* monoclinic Sn4S5Te2Se in Cm: PBEsol (remark: doubtful: it includes the strain energy of another functional's geometry) enthalpy of mixing ΔH_mix from the R3m end members Sn4S5Se3 and Sn4S5Te3 -0.455 meV atom⁻¹